Relaxed structures from a DFT study of these cases:
- Pt on Si's site with added H near the interface of SiO2 on Si0.75Ge0.25(001) strained to Si
- Pt on Si's site near the interface of SiO2 on Si0.75Ge0.25(001) strained to Si

They can include metastable forms and reference structures, such as a clean host or a free molecule. Learned potentials proposed many of the starting structures, and made any amorphous part.

A periodic cell (Ge20H6O69PtSi112, charge -1, net moment 1 μB), relaxed in HSE06:
208
Lattice="10.8886 0 0 0 10.8886 0 0.5327 0.1803 30.2467" pbc="T T T"
O 2.818 8.205 0.163
O 8.323 2.724 0.26
Si 4.4 4.135 0.641
Si 1.66 7.11 0.602
Si 3.938 9.326 0.64
Si 1.28 1.291 0.714
Si 7.247 1.579 0.767
Si 9.436 3.793 0.847
Si 7.457 7.396 0.777
Si 9.149 9.121 0.753
Si 2.815 5.434 1.856
Si 2.818 0.045 1.972
Si 8.318 5.538 1.977
Si 0.096 8.215 1.965
Si 5.581 8.217 1.953
Si 5.676 2.782 2.05
Si 8.289 10.865 2.096
Si 0.046 2.621 2.179
Si 4.205 1.42 3.32
Si 1.498 4.088 3.318
Si 4.2 6.794 3.267
Si 1.465 9.563 3.345
Si 6.991 4.165 3.397
Si 9.696 6.827 3.374
Si 6.85 9.569 3.409
Si 9.608 1.296 3.52
Si 2.871 2.778 4.706
Ge 5.529 5.462 4.746
Si 2.863 8.189 4.656
Si 8.293 8.205 4.706
Ge 5.502 0.043 4.783
Si 8.304 2.775 4.777
Ge 0.135 5.435 4.755
Ge 0.119 10.835 4.839
Ge 1.513 1.417 6.146
Ge 1.529 6.853 6.134
Ge 6.938 6.862 6.144
Si 4.144 9.523 6.133
Ge 6.92 1.431 6.174
Si 4.182 4.094 6.156
Si 9.649 4.09 6.169
Si 9.602 9.492 6.187
Si 11.007 2.762 7.536
Si 8.29 5.449 7.522
Si 2.865 5.464 7.541
Si 5.527 8.217 7.518
Si 10.994 8.174 7.533
Si 2.841 10.896 7.528
Si 8.284 10.903 7.535
Si 5.535 2.776 7.551
Si 4.176 1.401 8.879
Si 9.624 1.415 8.878
Si 1.51 4.085 8.889
Si 6.925 4.107 8.902
Si 9.64 6.809 8.878
Si 4.192 6.855 8.905
Si 1.473 9.543 8.879
Si 6.898 9.557 8.879
Si 8.269 8.186 10.198
Ge 10.993 10.93 10.248
Si 2.873 2.759 10.281
Si 8.284 2.763 10.273
Ge 10.998 5.416 10.263
Ge 5.548 5.466 10.299
Si 2.835 8.22 10.269
Ge 5.518 10.928 10.277
Si 9.582 9.552 11.553
Ge 1.524 1.394 11.696
Ge 6.88 1.447 11.71
Si 4.184 4.101 11.719
Si 9.631 4.08 11.683
Ge 1.465 6.841 11.671
Ge 6.989 6.831 11.696
Si 4.155 9.578 11.686
Si 10.79 8.144 12.926
Si 5.553 8.233 12.991
Si 8.229 10.839 12.969
Si 11.01 2.75 13.05
Si 2.843 5.465 13.09
Si 8.426 5.516 13.099
Si 2.833 10.892 13.144
Si 5.543 2.829 13.172
Si 9.618 1.286 14.256
Si 1.35 9.382 14.255
Si 4.248 6.892 14.372
Si 6.942 9.476 14.408
Si 4.173 1.436 14.524
Si 1.439 4.133 14.456
Si 7.042 4.187 14.469
Pt 9.799 6.767 14.517
Si 10.904 10.719 15.574
Si 8.371 2.64 15.69
Si 2.721 8.112 15.678
Ge 5.789 5.748 15.822
Si 8.405 8.154 15.767
Si 2.998 3.006 15.938
Ge 5.576 10.88 15.873
Ge 10.938 5.344 16.092
O 1.135 0.785 16.309
Si 3.932 9.562 17.041
Si 7.293 1.142 17.125
Si 10.062 3.425 17.11
Si 4.221 4.622 17.075
Si 9.419 9.744 17.095
Si 1.801 6.528 17.187
O 2.331 2.586 17.426
Si 0.864 1.885 17.46
Ge 6.983 7.198 17.465
O 8.373 10.903 17.64
O 3.082 5.635 17.698
H 3.062 10.496 17.805
O 5.034 3.962 18.324
O 6.814 2.007 18.429
O 10.005 8.975 18.431
H 9.612 3.659 18.499
O 1.15 7.25 18.503
Si 5.337 8.544 18.567
O 0.472 1.095 18.82
Si 6.336 3.405 19.08
O 7.555 4.481 19.136
O 9.615 6.419 19.194
Si 10.646 7.686 19.18
Si 8.026 6.034 19.356
O 5.897 9.858 19.411
O 4.764 7.535 19.745
Si 10.983 1.204 20.376
O 5.861 3.115 20.586
O 9.384 1.152 20.7
O 11.025 8.148 20.689
O 0.691 2.598 20.905
Si 5.647 10.409 20.91
O 4.667 0.796 21.011
O 7.771 6.319 20.959
O 0.739 10.775 21.071
O 3.278 2.975 21.237
Si 4.582 7.679 21.345
Si 4.738 2.351 21.445
O 7.065 10.879 21.501
O 1.615 4.968 21.632
O 3.062 7.275 21.725
Si 10.94 9.433 21.657
Si 8.607 0.257 21.813
Si 1.804 3.349 21.787
O 4.952 9.207 21.757
O 9.366 9.724 21.914
O 5.545 6.691 22.178
Si 7.036 6.122 22.387
Si 2.353 6.08 22.543
O 6.993 4.57 22.872
O 5.231 2.538 22.98
O 0.784 9.143 23.057
O 8.701 1.002 23.238
O 1.548 2.832 23.294
O 3.496 5.263 23.345
O 7.72 6.97 23.592
O 1.361 6.678 23.663
Si 6.209 3.513 23.822
H 1.986 3.26 24.033
Si 0.673 8.028 24.208
O 10.034 7.696 24.516
Si 8.093 1.229 24.704
O 7.206 2.579 24.681
O 5.336 4.355 24.895
Si 3.93 5.132 24.881
Si 8.577 7.218 24.937
O 7.204 10.821 25.145
O 2.745 4.239 25.545
O 1.359 8.568 25.548
O 4.069 6.583 25.56
O 9.34 1.462 25.706
O 8.687 5.821 25.765
O 7.965 8.389 25.887
O 5.454 8.841 25.948
Si 6.893 9.578 26.145
H 2.804 10.584 26.057
O 0.765 2.711 26.385
Si 4.563 7.673 26.65
Si 2.143 9.425 26.667
Si 10.161 2.244 26.847
Si 2.037 3.592 26.843
O 9.358 3.613 27.203
Si 8.967 5.19 27.228
O 3.271 8.414 27.287
O 3.124 2.648 27.566
O 6.918 10.211 27.643
O 5.305 4.166 27.66
O 1.625 4.795 27.825
O 5.423 6.844 27.754
O 1.101 9.958 27.785
O 10.186 6.031 27.914
O 5.359 1.465 27.992
O 10.348 1.181 28.06
O 7.614 5.36 28.086
Si 4.568 2.846 28.258
Si 6.03 5.459 28.34
Si 6.154 0.252 28.728
Si 0.577 5.547 28.792
Si 11.024 10.78 28.79
O 9.921 9.767 29.417
O 1.381 6.746 29.514
O 5.116 10.21 29.55
H 7.708 7.341 29.589
O 7.223 0.959 29.7
O 4.402 3.159 29.837
O 10.903 4.484 29.857
O 5.757 5.39 29.938
H 2.363 2.419 29.99
O 0.957 0.385 30.081

A periodic cell (Ge20H6O69PtSi112, charge -1, net moment 3 μB), relaxed in HSE06:
208
Lattice="10.8886 0 0 0 10.8886 0 0.5327 0.1803 30.2467" pbc="T T T"
O 2.828 8.191 0.17
O 8.331 2.711 0.27
Si 4.417 4.126 0.649
Si 1.671 7.097 0.612
Si 3.946 9.314 0.649
Si 1.292 1.274 0.721
Si 7.255 1.566 0.778
Si 7.47 7.38 0.784
Si 9.16 9.109 0.763
Si 9.446 3.778 0.857
Si 2.83 5.42 1.863
Si 2.827 0.029 1.984
Si 8.33 5.523 1.986
Si 0.108 8.2 1.976
Si 5.593 8.202 1.956
Si 5.687 2.77 2.061
Si 8.299 10.851 2.105
Si 0.058 2.603 2.184
Si 4.218 1.402 3.328
Si 1.514 4.067 3.322
Si 4.216 6.778 3.273
Si 7.006 4.148 3.407
Si 9.711 6.806 3.382
Si 1.478 9.546 3.356
Si 6.863 9.551 3.415
Si 9.621 1.278 3.527
Si 2.885 2.759 4.714
Si 2.881 8.17 4.663
Si 8.308 8.187 4.71
Si 8.32 2.756 4.785
Ge 0.151 5.409 4.76
Ge 5.543 5.446 4.753
Ge 0.132 10.818 4.847
Ge 5.515 10.912 4.791
Ge 1.544 6.831 6.134
Ge 6.958 6.84 6.148
Si 4.163 9.501 6.143
Ge 1.53 1.395 6.154
Ge 6.938 1.409 6.179
Si 4.197 4.075 6.161
Si 9.672 4.06 6.179
Si 9.616 9.472 6.193
Si 2.876 5.443 7.541
Si 8.316 5.428 7.522
Si 11.009 8.15 7.532
Si 5.555 8.196 7.525
Si 2.854 10.871 7.534
Si 8.3 10.881 7.544
Si 0.134 2.728 7.555
Si 5.555 2.757 7.552
Si 4.193 1.38 8.873
Si 9.644 1.371 8.904
Si 1.52 4.069 8.894
Si 6.958 4.083 8.896
Si 4.212 6.833 8.897
Si 9.66 6.789 8.884
Si 1.484 9.511 8.883
Si 6.925 9.533 8.895
Si 8.301 8.162 10.218
Si 2.888 2.738 10.268
Si 8.309 2.742 10.281
Ge 5.578 5.444 10.278
Ge 11.014 5.402 10.275
Si 2.859 8.197 10.263
Ge 5.534 10.909 10.272
Ge 10.997 10.859 10.282
Si 9.613 9.462 11.638
Ge 1.537 1.364 11.671
Ge 6.904 1.417 11.704
Si 4.23 4.068 11.684
Si 9.647 4.068 11.697
Ge 1.516 6.806 11.672
Ge 6.989 6.822 11.694
Si 4.165 9.566 11.677
Si 11.036 2.716 13.028
Si 10.912 8.077 13.011
Si 5.56 8.234 12.984
Si 8.234 10.809 12.977
Si 2.918 5.432 13.054
Si 8.376 5.466 13.1
Si 2.857 10.897 13.131
Si 5.549 2.792 13.157
Si 9.619 1.278 14.236
Si 1.407 9.414 14.282
Si 1.56 4.047 14.382
Si 4.27 6.886 14.36
Si 6.87 9.533 14.419
Si 4.181 1.429 14.526
Si 7.004 4.157 14.467
Pt 9.621 6.836 14.495
Si 10.886 10.719 15.569
Si 8.384 2.658 15.664
Si 2.789 8.15 15.676
Ge 11.097 5.398 15.79
Ge 5.783 5.74 15.821
Si 8.245 8.217 15.79
Si 3.023 2.976 15.932
Ge 5.57 10.93 15.891
O 1.058 0.834 16.32
Si 10.089 3.598 16.954
Si 7.308 1.182 17.124
Si 4.211 4.614 17.063
Si 1.818 6.551 17.102
Si 3.943 9.609 17.067
Si 9.373 9.754 17.068
Si 0.806 1.981 17.428
O 2.313 2.599 17.414
Ge 6.911 7.202 17.495
O 8.384 10.949 17.649
O 3.056 5.625 17.657
H 3.015 10.529 17.777
O 5.019 3.987 18.333
H 9.636 3.966 18.309
O 6.808 2.037 18.424
O 1.091 7.21 18.408
O 9.979 8.976 18.39
Si 5.302 8.564 18.609
O 0.345 1.233 18.79
Si 6.32 3.423 19.087
Si 10.622 7.684 19.127
O 7.542 4.491 19.157
O 9.578 6.435 19.191
Si 7.996 6.049 19.365
O 5.901 9.856 19.459
O 4.709 7.562 19.781
Si 10.924 1.257 20.361
O 5.835 3.118 20.587
O 11.046 8.162 20.62
O 9.335 1.196 20.728
O 0.656 2.623 20.93
Si 5.628 10.42 20.949
O 4.64 0.803 21.022
O 7.743 6.342 20.966
O 0.698 10.799 20.988
O 3.25 2.986 21.243
Si 4.711 2.361 21.448
Si 4.556 7.697 21.384
Si 10.926 9.446 21.583
O 7.035 10.904 21.556
O 1.592 4.982 21.656
Si 8.59 0.256 21.825
Si 1.78 3.362 21.804
O 3.039 7.291 21.766
O 4.929 9.223 21.799
O 9.346 9.717 21.84
O 5.528 6.708 22.206
Si 7.021 6.135 22.398
Si 2.327 6.091 22.572
O 6.98 4.579 22.87
O 5.207 2.55 22.981
O 0.766 9.158 22.989
O 8.73 0.944 23.275
O 1.536 2.84 23.311
O 3.469 5.266 23.367
O 7.724 6.973 23.599
O 1.329 6.702 23.679
Si 6.201 3.515 23.816
H 1.99 3.255 24.047
Si 0.66 8.081 24.177
O 10.021 7.773 24.518
Si 8.088 1.217 24.718
O 7.207 2.57 24.653
O 5.336 4.356 24.898
Si 3.925 5.125 24.895
Si 8.583 7.237 24.94
O 7.183 10.822 25.166
O 1.374 8.658 25.487
O 2.751 4.222 25.562
O 4.064 6.576 25.574
O 9.32 1.464 25.735
O 8.732 5.84 25.76
O 7.943 8.383 25.9
O 5.433 8.843 25.97
H 2.84 10.62 26.109
Si 6.877 9.575 26.161
O 0.761 2.7 26.401
Si 4.542 7.67 26.664
Si 2.143 9.454 26.66
Si 10.153 2.247 26.865
Si 2.034 3.581 26.858
O 9.36 3.625 27.211
Si 8.974 5.204 27.228
O 3.237 8.406 27.28
O 3.12 2.64 27.588
O 5.298 4.165 27.665
O 6.916 10.202 27.66
O 1.619 4.79 27.829
O 5.396 6.845 27.776
O 1.079 9.964 27.769
O 10.184 6.037 27.94
O 5.363 1.462 27.999
O 10.338 1.189 28.084
O 7.604 5.377 28.058
Si 4.569 2.841 28.268
Si 6.024 5.46 28.341
Si 6.153 0.248 28.74
Si 0.578 5.541 28.805
Si 11.021 10.78 28.795
O 9.926 9.762 29.429
O 1.389 6.734 29.528
H 7.726 7.323 29.596
O 5.112 10.208 29.56
O 7.223 0.952 29.712
O 4.414 3.151 29.847
O 10.91 4.472 29.867
O 5.776 5.377 29.944
H 2.383 2.406 30.008
O 0.974 0.372 30.079

A periodic cell (Ge20H6O69PtSi112, charge -2), relaxed in HSE06:
208
Lattice="10.8886 0 0 0 10.8886 0 0.5327 0.1803 30.2467" pbc="T T T"
O 2.824 8.196 0.155
O 8.33 2.712 0.253
Si 4.409 4.131 0.642
Si 1.667 7.103 0.603
Si 3.943 9.317 0.639
Si 1.288 1.286 0.717
Si 7.253 1.571 0.769
Si 9.441 3.782 0.846
Si 7.465 7.388 0.775
Si 9.157 9.116 0.751
Si 2.823 5.426 1.856
Si 2.825 0.035 1.971
Si 8.325 5.527 1.973
Si 0.103 8.208 1.964
Si 5.588 8.208 1.95
Si 5.684 2.776 2.051
Si 8.296 10.857 2.097
Si 0.051 2.613 2.179
Si 4.214 1.409 3.318
Si 1.506 4.077 3.318
Si 4.21 6.785 3.268
Si 1.474 9.554 3.346
Si 7.001 4.156 3.398
Si 9.705 6.813 3.368
Si 6.859 9.558 3.408
Si 9.616 1.286 3.522
Si 2.88 2.765 4.705
Ge 5.538 5.452 4.749
Si 2.873 8.178 4.657
Si 8.302 8.186 4.7
Ge 5.511 0.032 4.784
Si 8.312 2.764 4.778
Ge 0.145 5.426 4.755
Ge 0.129 10.825 4.841
Ge 1.524 1.406 6.15
Ge 1.542 6.839 6.137
Ge 6.947 6.851 6.148
Si 4.155 9.511 6.136
Ge 6.932 1.416 6.176
Si 4.191 4.08 6.155
Si 9.659 4.082 6.167
Si 9.616 9.466 6.178
Si 11.017 2.756 7.535
Si 8.301 5.438 7.526
Si 2.879 5.45 7.544
Si 5.536 8.204 7.525
Si 11.007 8.158 7.537
Si 2.851 10.882 7.532
Si 8.296 10.871 7.522
Si 5.545 2.763 7.551
Si 9.638 1.382 8.849
Si 4.186 1.389 8.881
Si 1.517 4.08 8.893
Si 6.934 4.094 8.902
Si 4.205 6.84 8.915
Si 9.651 6.796 8.886
Si 1.489 9.523 8.887
Si 6.911 9.541 8.886
Si 8.291 2.713 10.234
Si 8.285 8.175 10.211
Ge 11.005 10.918 10.241
Si 2.884 2.752 10.279
Ge 11.005 5.402 10.277
Ge 5.575 5.464 10.312
Si 2.844 8.195 10.288
Ge 5.527 10.914 10.28
Si 9.639 3.998 11.638
Si 9.597 9.552 11.559
Ge 1.551 1.369 11.688
Ge 6.886 1.44 11.709
Si 4.191 4.098 11.717
Ge 7.047 6.794 11.725
Ge 1.441 6.851 11.702
Si 4.185 9.553 11.697
Si 11.032 2.716 13.039
Si 5.604 8.22 13.006
Si 10.767 8.155 12.966
Si 8.23 10.833 12.97
Si 8.511 5.42 13.073
Si 2.842 5.457 13.087
Si 2.861 10.884 13.146
Si 5.55 2.827 13.171
Si 1.336 9.418 14.246
Si 9.617 1.278 14.255
Si 7.056 4.189 14.447
Si 4.251 6.897 14.358
Si 6.955 9.497 14.447
Si 4.187 1.439 14.527
Si 1.45 4.105 14.453
Pt 9.646 6.84 14.491
Si 2.711 8.133 15.641
Si 10.889 10.727 15.604
Si 8.367 2.646 15.677
Ge 5.805 5.766 15.81
Si 8.454 8.274 15.843
Si 3.011 3.009 15.919
Ge 10.874 5.351 15.942
Ge 5.573 10.89 15.88
O 1.133 0.82 16.294
Si 4.193 4.665 17.047
Si 3.909 9.571 17.029
Si 7.268 1.197 17.134
Si 10.067 3.461 17.072
Si 1.721 6.546 17.094
Si 9.378 9.853 17.175
Si 0.866 1.923 17.442
O 2.344 2.602 17.42
Ge 6.976 7.25 17.45
O 3.008 5.658 17.617
O 8.376 0.15 17.749
H 3.031 10.501 17.79
O 6.726 2.087 18.398
O 4.972 4.07 18.358
O 1.089 7.286 18.419
H 9.598 3.726 18.451
O 9.977 9.065 18.509
Si 5.31 8.549 18.555
O 0.483 1.132 18.814
Si 6.282 3.479 19.07
O 7.522 4.528 19.144
O 9.587 6.468 19.196
Si 10.624 7.728 19.159
Si 7.997 6.086 19.342
O 5.874 9.863 19.409
O 4.737 7.548 19.751
Si 10.977 1.215 20.36
O 5.826 3.16 20.584
O 9.378 1.152 20.691
O 11.061 8.146 20.676
O 0.663 2.607 20.924
Si 5.639 10.415 20.902
O 4.672 0.813 21.013
O 7.756 6.358 20.96
O 0.738 10.786 21.059
O 3.254 2.968 21.261
Si 4.57 7.695 21.346
Si 4.728 2.368 21.44
O 7.063 10.869 21.499
O 1.604 4.976 21.636
Si 10.95 9.434 21.631
O 3.052 7.288 21.741
Si 8.607 0.245 21.795
Si 1.78 3.355 21.795
O 4.938 9.223 21.763
O 9.373 9.715 21.895
O 5.531 6.71 22.191
Si 7.027 6.145 22.38
Si 2.345 6.085 22.544
O 6.994 4.59 22.867
O 5.232 2.55 22.975
O 0.786 9.15 23.043
O 8.702 0.984 23.229
O 1.519 2.857 23.31
O 3.487 5.261 23.345
O 7.712 6.984 23.596
O 1.355 6.68 23.67
Si 6.215 3.525 23.808
H 1.983 3.28 24.036
Si 0.672 8.04 24.195
O 10.033 7.713 24.513
Si 8.096 1.231 24.688
O 7.217 2.587 24.661
O 5.343 4.362 24.89
Si 3.935 5.134 24.875
Si 8.578 7.229 24.932
O 7.201 10.831 25.147
O 1.362 8.585 25.534
O 2.757 4.241 25.552
O 4.073 6.588 25.552
O 9.344 1.466 25.692
O 8.695 5.832 25.761
O 7.968 8.398 25.888
O 5.456 8.845 25.948
Si 6.895 9.584 26.143
H 2.815 10.589 26.059
O 0.771 2.709 26.382
Si 4.565 7.673 26.644
Si 2.147 9.43 26.66
Si 10.164 2.244 26.836
Si 2.042 3.59 26.842
O 9.362 3.615 27.188
Si 8.971 5.193 27.22
O 3.271 8.413 27.278
O 3.127 2.643 27.566
O 6.922 10.212 27.642
O 5.307 4.163 27.654
O 5.424 6.841 27.747
O 1.627 4.791 27.823
O 1.102 9.961 27.776
O 10.191 6.029 27.912
O 10.346 1.178 28.047
O 5.362 1.462 27.988
O 7.615 5.357 28.074
Si 4.572 2.843 28.257
Si 6.032 5.456 28.334
Si 6.156 0.249 28.729
Si 0.579 5.541 28.793
Si 11.026 10.782 28.784
O 9.928 9.767 29.413
O 1.385 6.739 29.513
O 5.117 10.204 29.544
H 7.718 7.337 29.585
O 7.224 0.956 29.7
O 4.41 3.156 29.833
O 10.903 4.474 29.849
O 5.762 5.385 29.932
H 2.377 2.417 30.001
O 0.966 0.391 30.067

A periodic cell (Ge20H6O69PtSi112, charge +2), relaxed in HSE06:
208
Lattice="10.8886 0 0 0 10.8886 0 0.5327 0.1803 30.2467" pbc="T T T"
O 2.832 8.186 0.191
O 8.335 2.71 0.287
Si 4.42 4.117 0.632
Si 1.673 7.09 0.607
Si 3.95 9.31 0.646
Si 1.293 1.259 0.712
Si 7.259 1.56 0.77
Si 7.473 7.368 0.783
Si 9.16 9.099 0.757
Si 9.456 3.774 0.855
Si 2.835 5.412 1.856
Si 2.83 0.023 1.984
Si 8.335 5.516 1.991
Si 0.107 8.191 1.976
Si 5.597 8.193 1.953
Si 5.688 2.763 2.056
Si 8.302 10.843 2.101
Si 0.067 2.595 2.182
Si 4.221 1.396 3.324
Si 1.521 4.06 3.314
Si 4.217 6.77 3.262
Si 1.48 9.538 3.35
Si 7.007 4.14 3.4
Si 9.712 6.802 3.39
Si 6.865 9.544 3.409
Si 9.624 1.271 3.516
Si 2.888 2.753 4.711
Ge 5.542 5.439 4.742
Si 2.884 8.162 4.654
Si 8.305 8.186 4.713
Si 8.323 2.748 4.776
Ge 0.159 5.393 4.757
Ge 0.129 10.809 4.838
Ge 5.515 10.903 4.785
Ge 1.527 1.383 6.141
Ge 1.553 6.821 6.125
Ge 6.948 6.834 6.14
Si 4.162 9.493 6.135
Ge 6.939 1.403 6.168
Si 9.675 4.044 6.173
Si 4.204 4.07 6.153
Si 9.615 9.474 6.191
Si 5.554 2.748 7.544
Si 2.885 5.433 7.54
Si 8.316 5.421 7.501
Si 11.012 8.141 7.513
Si 5.545 8.19 7.524
Si 2.852 10.865 7.523
Si 8.294 10.882 7.546
Si 0.134 2.706 7.555
Si 4.188 1.372 8.859
Si 9.643 1.357 8.921
Si 1.529 4.049 8.875
Si 6.972 4.076 8.877
Si 4.213 6.824 8.912
Si 9.658 6.782 8.854
Si 1.482 9.494 8.865
Si 6.914 9.532 8.883
Ge 11.01 5.394 10.238
Si 8.304 8.152 10.188
Si 2.889 2.727 10.263
Si 8.294 2.742 10.286
Ge 5.593 5.415 10.271
Si 2.843 8.197 10.267
Ge 11.011 10.83 10.284
Ge 5.52 10.903 10.263
Si 9.571 9.451 11.635
Ge 1.535 1.347 11.656
Ge 6.884 1.418 11.69
Si 4.238 4.059 11.669
Si 9.692 4.056 11.68
Ge 1.512 6.747 11.664
Ge 6.991 6.854 11.682
Si 4.152 9.558 11.667
Si 11.032 2.685 13.026
Si 10.926 8.076 12.998
Si 5.538 8.226 12.979
Si 8.226 10.829 12.963
Si 2.945 5.426 13.05
Si 8.351 5.426 13.07
Si 2.837 10.877 13.119
Si 5.54 2.789 13.151
Si 9.601 1.278 14.242
Si 1.59 4.012 14.325
Si 1.399 9.41 14.334
Si 4.276 6.878 14.371
Si 6.856 9.551 14.367
Si 4.161 1.414 14.517
Si 6.98 4.153 14.513
Pt 9.589 6.829 14.497
Si 10.882 10.755 15.589
Si 8.371 2.652 15.674
Ge 11.138 5.385 15.731
Si 2.83 8.17 15.686
Si 8.199 8.26 15.811
Ge 5.769 5.747 15.854
Ge 5.575 10.93 15.911
Si 3.023 2.968 15.978
O 1.034 0.911 16.299
Si 10.055 3.64 16.938
Si 4.204 4.61 17.102
Si 1.83 6.613 17.107
Si 3.965 9.616 17.096
Si 9.405 9.779 17.108
Si 7.297 1.188 17.152
O 2.294 2.622 17.443
Si 0.782 2.018 17.455
Ge 6.936 7.162 17.526
O 3.001 5.605 17.625
O 8.363 10.932 17.637
H 3.027 10.542 17.785
H 9.624 4.113 18.259
O 6.785 2.047 18.423
O 5.016 4.008 18.362
O 1.062 7.221 18.384
O 9.958 8.954 18.393
Si 5.333 8.584 18.648
O 11.136 1.254 18.761
Si 6.312 3.425 19.13
O 7.548 4.482 19.148
O 9.586 6.428 19.2
Si 10.619 7.686 19.171
Si 8.021 6.019 19.428
O 5.915 9.886 19.452
O 4.767 7.543 19.771
Si 10.909 1.28 20.372
O 5.839 3.117 20.614
O 11.063 8.183 20.628
O 9.329 1.228 20.753
O 0.687 2.648 20.86
O 0.702 10.813 20.947
O 4.642 0.81 21.016
O 7.755 6.319 20.995
Si 5.637 10.436 20.968
O 3.258 2.998 21.239
Si 4.572 7.684 21.392
Si 4.705 2.361 21.483
O 1.596 4.996 21.639
Si 10.941 9.476 21.602
O 7.045 10.913 21.553
O 3.051 7.278 21.722
Si 1.783 3.379 21.793
O 4.938 9.217 21.774
O 9.358 9.738 21.826
Si 8.595 0.275 21.857
O 5.545 6.7 22.204
Si 7.027 6.118 22.447
Si 2.332 6.099 22.568
O 6.975 4.561 22.888
O 5.207 2.536 23.004
O 0.784 9.194 22.995
O 8.729 0.95 23.302
O 1.503 2.829 23.277
O 3.469 5.274 23.363
O 7.732 6.969 23.619
O 1.337 6.735 23.655
Si 6.196 3.504 23.852
H 1.926 3.23 24.041
Si 0.668 8.105 24.184
O 10.026 7.793 24.498
O 7.201 2.562 24.684
Si 8.083 1.209 24.753
O 5.321 4.356 24.908
Si 3.908 5.125 24.902
Si 8.604 7.241 24.959
O 7.179 10.809 25.173
O 2.728 4.214 25.547
O 1.381 8.671 25.494
O 4.046 6.572 25.582
O 9.313 1.45 25.768
O 8.764 5.84 25.766
O 7.956 8.378 25.917
O 5.439 8.826 25.97
H 2.845 10.634 26.125
Si 6.878 9.56 26.17
O 0.757 2.688 26.405
Si 4.536 7.666 26.67
Si 2.152 9.463 26.671
Si 10.153 2.244 26.886
Si 2.029 3.572 26.853
O 9.365 3.624 27.234
Si 8.98 5.202 27.237
O 3.24 8.411 27.292
O 3.121 2.638 27.584
O 5.303 4.158 27.671
O 6.916 10.188 27.67
O 1.62 4.782 27.831
O 5.386 6.84 27.786
O 1.085 9.963 27.785
O 5.366 1.457 28.004
O 10.182 6.036 27.965
O 10.345 1.195 28.115
O 7.605 5.385 28.058
Si 4.569 2.835 28.261
Si 6.026 5.457 28.336
Si 6.155 0.243 28.736
Si 0.585 5.536 28.804
Si 11.021 10.774 28.801
O 9.923 9.751 29.434
O 1.397 6.729 29.533
H 7.728 7.298 29.6
O 5.116 10.21 29.573
O 7.225 0.943 29.72
O 4.409 3.14 29.849
O 10.931 4.474 29.888
O 5.783 5.37 29.948
H 2.383 2.385 29.994
O 0.959 0.344 30.113
